Simulation summary

PBEsol predicts that Ti substituting for Fe in L12 Fe3Pt (Pm-3m) (1 in 24) (remark: doubtful) has a unit cell dimension a of 3.677 Å, a doped-site bond distance d_avg, averaged over the 12 nearest neighbours of 2.641 Å and a volumetric strain based on volume per atom of 0.343 %.

r²SCAN gives W incorporated on the Nb sublattice (site 2 of 2) in Nb3Hf2C5 (C2/m) (substituted fraction x = 1/9) a unit cell dimension a of 5.549 Å, a b-axis lattice constant of 3.204 Å, a unit cell dimension c of 13.21 Å, a doped-site bond distance d_avg, averaged over the 6 nearest neighbours of 2.226 Å and a volumetric strain based on volume per atom of -0.625 %.

r²SCAN+D3(BJ) gives In2Te5 (C2/m) a unit cell dimension a of 13.64 Å, a b-axis lattice constant of 4.332 Å and a unit cell dimension c of 9.996 Å.

r²SCAN gives Ni incorporated on the Pd sublattice in GaPdHf4 (P4/mcc) (substituted fraction x = 1/4) a unit cell dimension a of 6.625 Å, a unit cell dimension c of 5.294 Å, a doped-site bond distance d_avg, averaged over the 10 nearest neighbours of 2.741 Å and a volumetric strain based on volume per atom of -1.079 %.

r²SCAN gives Zr substituting for Hf in Hf2FeIr (Fm-3m) (1 in 16) a unit cell dimension a of 6.434 Å, a doped-site bond distance d_avg, averaged over the 8 nearest neighbours of 2.799 Å and a volumetric strain based on volume per atom of 0.222 %.

PBEsol gives V4AgTe8 (I-4m2) a unit cell dimension a of 7.690 Å and a unit cell dimension c of 10.91 Å.

PBEsol gives Cd incorporated on the Li sublattice in EuLi2GeS4 (I-42m) (substituted fraction x = 1/8) a unit cell dimension a of 6.521 Å, a unit cell dimension c of 7.520 Å, a doped-site bond distance d_avg, averaged over the 4 nearest neighbours of 2.522 Å and a volumetric strain based on volume per atom of 1.673 %.

r²SCAN predicts that Cu incorporated on the Mg sublattice (next to 1 S and 3 Se) in Cd3Mg2S2Se3 (Cm) (substituted fraction x = 1/6) has a unit cell dimension a of 21.84 Å, a b-axis lattice constant of 4.188 Å, a unit cell dimension c of 5.884 Å, a doped-site bond distance d_avg, averaged over the 4 nearest neighbours of 2.404 Å and a volumetric strain based on volume per atom of -1.515 %.